DFT results

Cu2O2Sr (No. 141); r2SCAN; formation energy -1.52 eV per atom
Hg4SiO4 (I41/a); r2SCAN; density-of-states mass of the electrons 0.37 mₑ; electron mass in the lightest direction 0.33 mₑ; electron mass in the heaviest direction 0.52 mₑ; electrons' distance to the next band at their edge 1.13 eV; density-of-states mass of the holes 4.85 mₑ; hole mass in the lightest direction 1.41 mₑ
CuS2Y (No. 62); r2SCAN; electronic permittivity 7.18
B2BaRh2 (No. 139); PBEsol; phonon-limited resistivity at 300 K along the best direction 19.13 μΩ cm; ratio of the highest to the lowest resistivity by direction 1.97; phonon-limited resistivity at 77 K by Ziman's formula 2.77 μΩ cm; rise of the phonon-limited resistivity with temperature at 300 K 0.42 % per K; Drude lifetime of the electrons at 300 K 21.1 fs; plasma energy in PBEsol 3.19 eV